formula	space group	system	method	remark	result
LiCaUF8	I-4	neutral F vacancy (3-fold site), 33-atom cell, from the pure elements	r2SCAN	doubtful: it includes the strain energy of another functional's geometry	ΔEf 3.34 eV
NbTaHf₂C₄	R-3m, rhombohedral	neutral Ta-on-Nb antisite, periodic cell with 32 atoms	PBEsol	-	D(E) averaged from about 0.4 eV below to about 0.4 eV above EF 0.286 states/eV per atom
Hf3ZrS2Se6	Pm	-	mTASK	-	theoretical direct band gap 1.559 eV
WYB₄(0 1 0)	Pbam, orthorhombic	5.8 Å thick layer	r2SCAN	-	WF 4.28 eV
Zn₃CdMg₃O₇	Cm, monoclinic	neutral missing Zn atom (site 2 of 3), supercell size: 28 atoms, reference: pure elements	MACE-MPA-0 (machine-learned potential)	-	ΔEf 4.76 eV
WMoSr₄O₈	Cmmm, orthorhombic	-	TM	-	E_form -2.58 eV per atom
magnesium acetylide	P4₂/mnm, tetragonal	As substitutional on Mg, 1 of 16 replaced	PBEsol+SOC	-	net spin magnetisation per cell 0.997 μB; largest local magnetic moment (spin contribution) 0.327 μB; largest single-atom μ_orb (magnitude) 0.009 μB
Co5Si	P4/mmm	(110) surface, 5.4 Å film	PBEsol	-	magnetization M 1.14 Bohr magnetons per atom
Mg₂Ge₂PAs₃	C2, monoclinic	Sn substitutional on Ge, 1 of 8 replaced	r2SCAN	-	substitutional energy -0.09 eV
Al₄Rh₃	R-3m, rhombohedral	-	r2SCAN	-	volume per atom 14.6 A^3/atom
Y₄O	Pm-3m, cubic	neutral missing Y atom (12-fold site), supercell size: 35 atoms, chemical potential limit: Y-rich	TM	doubtful: it includes the strain energy of another functional's geometry	ΔEf 1.59 eV
Bi₃SbSTe₅	Cm, monoclinic	neutral Bi-on-Te antisite (site 2 of 5), periodic cell with 30 atoms	HSE06+D3(BJ)	doubtful	net spin magnetisation per cell 0.500 μB; largest local magnetic moment (spin contribution) 0.100 μB
Pt2Se3Te	P21/m	sheet, 1 layer	HSE06+D3(BJ)	-	theoretical VBM–CBM gap 0.86 eV
NiZrP2	P4/nmm	(100) surface, 7.2 Å film	PET-OMat-S (machine-learned potential)	-	γ_surf 1.51 J m⁻²
NbTiHfN₃	P3m1, trigonal	B substitutional on N (next to 3 Hf and 3 Nb), 1 of 27 replaced	r2SCAN	-	unit-cell edge length a 3.128 Å; lattice parameter c 7.603 Å; mean dopant–neighbour distance over the 6 closest atoms 2.203 Å; per-atom volume change ΔV/V0 0.866 %
Sr5CaSeTe5	Cm	-	revPBE0	doubtful: it includes the strain energy of another functional's geometry	energy of mixing ΔE_mix (reference states: Sr₆SeTe₅ and Ca₆SeTe₅, both in space group C2/m) 5.956 meV/atom
WCrN₂	Cm, monoclinic	-	GAM	-	D(E) averaged from about 0.4 eV below to about 0.4 eV above EF 0.400 states/eV per atom; largest local magnetic moment (spin contribution) 3.009 μB
Ga₄Se₃S	Pmn2₁, orthorhombic	neutral missing Ga atom (site 4 of 4), periodic cell with 32 atoms	HSE06+D3(BJ)	-	theoretical energy separation between the highest filled and lowest empty states 0.000 eV
C49 TiSi2	Cmcm	Sb substituting for Si (12-fold site), 1 in 36	MS-PBEl	-	D(E) averaged from about 0.4 eV below to about 0.4 eV above EF 0.295 states/eV per atom
Ga₂In₃P₂As₃	Cm, monoclinic	-	HSE06	-	volume per atom 25.2 A^3/atom
Ir3In7	Im-3m	neutral In interstitial, 40-atom cell	r2SCAN+rVV10	doubtful	net spin magnetisation per cell 0.500 μB; largest local magnetic moment (spin contribution) 0.060 μB
IGZO	R3m, rhombohedral	neutral Ag at an interstitial site, supercell size: 28 atoms, reference: pure elements	PBEsol	-	ΔEf 4.59 eV
Sn₈Cu₇Au	P2/m, monoclinic	As substitutional on Sn (site 3 of 3), 1 of 16 replaced	PET-MAD-S 1.6 (machine-learned potential)	-	substitutional energy 0.15 eV
Nb₄BC₇	P-6m2, hexagonal	-	MS-B86bl	-	D(E) averaged from about 0.4 eV below to about 0.4 eV above EF 0.347 states/eV per atom